[LAK + Boltzmann transport with a constant mean free path] Mg2Ni3Si (space group R-3m, rhombohedral), geometry optimized at the r²SCAN level (remark: the same calculation in r2SCAN missed its lab check; a component's sign depends on the scattering that is assumed; so anisotropic that a polycrystal's value can lie far from the mean): weak-field ordinary Hall coefficient at 295 K with the magnetic field along the a axis = 1.85 ×10⁻¹⁰ m³/C, low-field ordinary Hall coefficient R_H at 295 K for B ∥ c = 6.93 ×10⁻¹⁰ m³/C, direction-averaged ordinary low-field Hall coefficient R_H at 295 K (negative for electrons) = 3.54 ×10⁻¹⁰ m³/C
[RPBE//rev-vdW-DF2] SiFI* → SiF* + I* on the Si-terminated (10-11) surface of hexagonal MoSi2 (remark: the surface itself rearranges): energy barrier for the surface reaction from the adsorbed initial state = 0.32 eV
[LAK ΔSCF on r²SCAN geometries] amorphous HfO2 film with TaN(001) top and bottom electrodes and 4.8 × 10¹⁴ cm⁻² of extra oxygen, O atom (bonded to 2 Hf at 2.01 to 2.10 Å and 1 Ta at 2.38 Å; 1.8 Å from the defect's centre; 2.2 Å into the amorphous HfO2 from the electrode's outer plane) at an O vacancy (3.8 Å into the amorphous HfO2 from the electrode's outer plane) in a stack (remark: atoms' shifts narrowly missed their lab check; one small model of the interface; the stack has a lower, rebuilt form): ΔE_B(O 1s) relative to the same atom in the defect-free system = 0.87 eV
[r²SCAN+rVV10] initially bare TiN(100), after adsorbing 16.8 Br per nm², reaction Br(g) → Br(surface), 0.71 nm² cell (remark: not checked against measurements; a rebuilt layer, which a real surface needn't reach; the slab may be too thin): mean reaction energy between zero coverage and this coverage = -2.38 eV